[r²SCAN] (010) Zr3TaSi2 surface [Fmm2]: E_surf = 2.5 J/m2
[r²SCAN] Sr3Ag3In8 [Immm]: magnetization M = 0.0 μ_B/atom
[r²SCAN] CdZnO2 [R-3m]: incompressibility = 168 GPa
[r²SCAN] Pt5Cu4 [I4/mmm]: ΔEf = -0.1 eV per atom
[r²SCAN] Sr6BiAl(BO3)6 [R-3]: cell volume per atom = 12 Å³ per atom
[r²SCAN] VSi [R-3m]: cell volume per atom = 15 Å³ per atom
[r2SCAN+U] V2P3O10 [P21/m]: ΔEf = -2.5 eV per atom
[r²SCAN] Sc2CO [R-3m]: G = 128 GPa, Young's modulus = 308 GPa
[r²SCAN] Ni24Ge8C [P4/mmm], nonmagnetic calculation: density = 9.17 g/cm³, atomization energy per atom = 4.69 eV per atom, N(EF) = 0.522 per eV per atom
[r²SCAN] BaSn(AsO4)2 [C2/m]: G = 36 GPa, Young's modulus = 89 GPa
[r²SCAN] Cu2ZnSnSe2S2 [C2]: density = 5.18 g/cm³, energy relative to the most stable decomposition products = 18 meV/atom, atomization energy per atom = 3.45 eV per atom
[r2SCAN+rVV10] BiSc3Te2 [Cmcm] (remark: 53% if the elements aren't told apart): Wulff area fraction of the main facet family = 35 %
[r²SCAN] Tb2MgGe2 [P4/mbm]: incompressibility = 79 GPa
[r²SCAN] (0001) TiNbB4 surface [P6/mmm]: non-dissociative NH3 adsorption energy with the r2SCAN functional = -1.05 eV
[the study of adsorption in HSE06 (starting from r2SCAN's structures)] (100) CaPd4P3 surface [Pnma]: Ead of O using HSE06 = -1.07 eV, HSE06 adsorption energy of OH = -0.25 eV, ΔE_ads(O) − ΔE_ads(OH) (HSE06) = -0.82 eV
[r²SCAN] (103) Ca3InP3 surface [Pnma]: E_surf = 0.8 J/m2